Calculated properties

r²SCAN run on Pt3Ta (space group Pmmn) finished: permittivity at 633 nm (ε1) = 14, permittivity at 633 nm (ε2) = 22
r2SCAN+rVV10 run on Ba4SbP (space group P4/mmm) finished: electrons outside the atoms per formula unit = 0.09
r²SCAN run on GaGe3La2Rh4 (space group P-4m2) finished: unscreened plasma energy of free electrons = 3.76 eV, least unscreened plasma energy over polarisations = 2.17 eV, lowest plasmon = 14.58 eV, plasmonic quality −ε1/ε2 at 633 nm = 0.03, sunlight absorbed by an opaque piece = 42 %, daylight through a 10 nm film = 31 %
r2SCAN+U run on Ca2InMoO6 (space group C2/m) finished: nearest neighbours (Mo–O) = 1.91 Å, nearest neighbours (In–O) = 2.11 Å, nearest neighbours (Ca–O) = 2.35 Å
r²SCAN run on Cu3RhY4 (space group Pmm2) finished: plasma frequency = 3.37 eV, rms Fermi velocity = 4.00 ×10⁵ m/s, resistivity times mean free path = 18.6 ×10⁻¹⁶ Ω m², lowest plasma frequency = 2.29 eV, highest plasma frequency = 3.92 eV, resistivity times mean free path along best axis = 14.4 ×10⁻¹⁶ Ω m²
r2SCAN+rVV10 run on Bi2Cl9Na3 (space group P321) finished: energy above hull = 74 meV/atom, cohesive energy = 3.00 eV/atom, density = 3.17 g/cm³, formation energy with spin-orbit coupling = -1.489 eV/atom
r2SCAN+rVV10 run on C12H12BiI3N2 (space group P-1) finished: distance to the next valence band = 0.08 eV
r²SCAN run on Ni2SbSc5 (space group I4/mcm) finished: states at the Fermi level = 0.82 per eV per atom